Calculated properties

HSE06 run on polar orthorhombic (Pca21) Hf0.5Zr0.5O2 with Y on 3.12% of the cation sites, Ga on 3.12% of the cation sites and compensating vacancies on 1.56% of the O sites, stress-free, one quasi-random Hf15Zr15YGaO63 cell, single domain, axis 1 the long one and 3 along the polarization as counted from fluorite (remark: not checked against measurements) finished: piezoelectric coefficient d33 = -1.2 pm/V, piezoelectric coefficient d31 = -3.9 pm/V, piezoelectric coefficient d32 = -1.8 pm/V, piezoelectric coefficient d15 = -3.3 pm/V, piezoelectric coefficient d24 = 7.7 pm/V, piezoelectric strain coefficient d33,f of a laterally clamped film, along c = -2.74 pm/V